Simulation summary

[r²SCAN] Co diffusion along the symmetrical [1-10] tilt boundary (Σ = 3, (112) boundary plane) in face-centred cubic Cu (remark: this method missed its lab check): relative energy of substitutional Co, referenced to the most stable Co state there = 0.00 eV